4H-silicon carbide, Ti_C, 4H, Ti on the C(h) site, off-center (interstitial–vacancy-like), q = +1, 1 unpaired electron, 1×10²⁰ cm⁻³, no free-carrier scattering, direction-averaged; r2SCAN + T-matrix and Boltzmann transport (remark: this method missed its lab check on dopants that give free carriers; leaves out scattering by the defect's spin or reorientation); κL (300 K, defect mass perturbation only) 265 W/mK
elementary step Al(CH₃)₂Cl* → Al(CH₃)Cl* + CH₃* on CoAl(110) (Al/Co termination) precovered with 3.3 CH₂CHCH₂ per nm², 0.91 nm² of surface per periodic cell; rev-vdW-DF2 (remark: this method missed its lab check on clean surfaces' barriers; the barrier may be too high, as the path starts above the reactants' lowest state; the saddle has no imaginary mode on a rigid slab); transition-state energy relative to the adsorbed reactant 0.64 eV; apparent activation barrier, referenced to the gas-phase reactant -0.83 eV; ΔEa,app (covered − clean), with gas-phase reference states 0.51 eV
an O vacancy with added S near the interface of Al2O3 on As-terminated In0.5Ga0.5As(001), 1.0 Å into the amorphous Al2O3 from interface 1, the upper As-terminated (001) face of In0.5Ga0.5As against Al2O3; r2SCAN (remark: one site in one model; includes a wider rearrangement of the stack; not checked against measurements); passivation reaction energy (negative if exothermic) exchanging atoms with orthorhombic S8 (Fermi level at mid-gap of In0.5Ga0.5As) -1.31 eV; passivation reaction energy (negative if exothermic) from H2S, releasing H2 (Fermi level at mid-gap of In0.5Ga0.5As) -1.03 eV
regular Si-Si bond with added H and F near the interface of Si4O5N2 on Si(001), at a depth of 1.0 Å in the Si from interface 1; HSE06 (remark: one site in one model); M_tot (spin) for charge state 0 0.00 μ_B
In-Ga-Zn oxide (amorphous, 2:1:2 metal atomic ratio), Zn atom (neighbours O at 2.03, 2.04, 2.21 and 2.40 Å; H at 1.58 Å; nearest metal Zn at 2.68 Å; 1.58 Å from the defect) at two interstitial H from a split H2 (charge 0; as one H on metal and a hydroxyl; the metals nearest to either H are Zn at 1.6 Å, In at 2.7 Å, In at 2.8 Å, Zn at 2.8 Å and In at 3.1 Å); r2SCAN (remark: such values missed their lab check; a learned potential made the glass); nuclear quadrupole coupling constant C_Q of ⁶⁷Zn -30.7 MHz; EFG asymmetry parameter η 0.64
neutral Si–N bond hydrolysis in SiF₃–NHCH₃ (SiCN cluster model) in water, model with 3 extra explicit waters, reacting associatively in pure water; DLPNO-CCSD(T)/CBS//B3LYP-D4 plus ωB97M-V/SMD solvation (remark: this method missed its lab check; ωB97M-V's Si-N barriers are far below those from measured etch rates); Gibbs free energy of activation ΔG‡ at 25 °C for the greatest climb from the reactants or any previously reached minimum 48.9 kJ/mol; log₁₀(k_TST/s⁻¹) per bond (pure H₂O, 25 °C) 4.2
rutile SnO2 (P42/mnm), F on O's site next to N on O's site, charge +1, spin 1/2, about C2v symmetry, nucleus: N with 3 Sn at 2.09 to 2.15 Å, part of the defect and with the most spin; r2SCAN on HSE06 geometries (remark: in a test radical the isotropic part was over 25% off the all-electron value); isotropic ¹⁴N hfcc 60.2 MHz; ¹⁴N anisotropic hyperfine constant b (A∥ = a + 2b) 41.6 MHz
bare (0001)-oriented cobalt surface, C atom (bonded to H, 2 C and Pt) of intact adsorbed Pt(MeCp)Me3, coverage = 1.19/nm2; PBEsol ΔSCF on r2SCAN+rVV10 geometries (remark: its lab check passed, but had no case like this; at best metastable, as a reacted form is lower); BE(C 1s) relative to the Fermi edge with single-line experimental calibration 284.82 eV
hydroxylated α-Al2O3(0001), with 15.3 bridging OH per nm², reaction O-AlMeCl* + O3 → O-AlCl(OOOMe)* (oxidant's insertion; following O-H* + AlMe2Cl → O-AlMeCl* + CH4; the grafted Al is bonded to one O and two OH of the surface), 1.37 nm² cell; r2SCAN+rVV10; Al-O internuclear distance across the new bond in the optimized product structure 1.85 angstrom; C-O internuclear distance across the new bond in the optimized product structure 1.42 angstrom
reaction TiO(CH3CH(CH3)O)2* → Ti(CH3CH(CH3)O)2* + O* on N/Ti-terminated TiN(100); harmonic transition-state theory on rev-vdW-DF2 (remark: this method missed its lab check on barriers); log10 k_fwd (s⁻¹) at 200 °C -14.5; log10 k_fwd (s⁻¹) at 300 °C -9.6; log10 k_fwd (s⁻¹) at 400 °C -6.1; common logarithm of the rate constant of the back reaction in s⁻¹ per site, at 300 °C and unit coverages 6.0
first transition state for Si-O bond cleavage by F⁻ in the SiO₂ cluster model Si(OSiH₃)(OH)₂-OSiH₃ in water, no further explicit waters, etchant at 1 mol/L, associative path; at this point: Si-F forms; B3LYP-D4/C-PCM; length of the Si–O bond to the leaving group 1.641 angstrom; abs(ν_imag) 121 1/cm; incipient Si–F bond length 2.367 angstrom; forming bond–leaving group bond angle 79 deg
the reaction CH3OH* → CH2OH* + H* on Ru(0001) precovered with 1.3 dmpd per nm², 1.59 nm² cell, dmpd: 2,4-dimethylpentadienyl; rev-vdW-DF2 (remark: this method missed its lab check on clean surfaces' barriers; the clean surface's cell may differ in width); ΔEa,app (covered − clean), with gas-phase reference states 0.14 eV